Calculated properties

Formula & Space group & System & Functional & Remark & Result \\
\hline
β-Si$_{3}$N$_{4}$ & P6$_{3}$/m & oxygen interstitial paired with substitutional phosphorus on the silicon site, charge 0, spin 1/2, about Cs symmetry, nucleus: N with 2 Si at 1.72 Å, with the most spin & DD-PBE0 on HSE06 geometries & - & isotropic ¹⁴N hyperfine coupling a 23.5 MHz; axial ¹⁴N hyperfine coupling b (A∥ = a + 2b) 37.5 MHz; quadrupole coupling eQVzz/h of ¹⁴N 5.26 MHz; net spin on the atom (in its Voronoi cell) 0.789 electrons \\
wurtzite AlN & P63mc & interstitial C, charge +1, spin 1/2, about Cs symmetry, nucleus: N with 1 C at 1.24 Å and 2 Al at 1.91 Å, with the most spin & HSE06 & - & isotropic ¹⁴N hyperfine coupling a 13.6 MHz; axial ¹⁴N hyperfine coupling b (A∥ = a + 2b) 25.1 MHz; quadrupole coupling eQVzz/h of ¹⁴N 2.34 MHz; field-gradient asymmetry η 0.79; net spin on the atom (in its Voronoi cell) 0.467 electrons; net s spin on the atom (in its PAW sphere) 0.010 electrons \\
wurtzite GaN & P63mc & vacancy of Ga next to a vacancy of N, charge +3, spin 3/2, about Cs symmetry, nucleus: N with 3 Ga at 1.93 to 1.94 Å, with the most spin, mean of 3 alike & PBEsol on HSE06 geometries & a state with opposed spins is lower; the ground state is unsure & isotropic ¹⁴N hyperfine coupling a 7.76 MHz; axial ¹⁴N hyperfine coupling b (A∥ = a + 2b) 10.1 MHz; quadrupole coupling eQVzz/h of ¹⁴N 2.84 MHz; net spin on the atom (in its Voronoi cell) 0.693 electrons \\
Si$_{2}$N$_{2}$O & Cmc2$_{1}$ & substitutional copper on the silicon site, charge -2, spin 1/2, about C1 symmetry, nucleus: N with 2 Si at 1.65 Å and 1 Cu at 1.96 Å, 1.96 Å from the atom with the most spin & r²SCAN on HSE06 geometries & in a test radical the isotropic part was over 25% off the all-electron value & isotropic ¹⁴N hyperfine coupling a 25.8 MHz; axial ¹⁴N hyperfine coupling b (A∥ = a + 2b) 4.18 MHz \\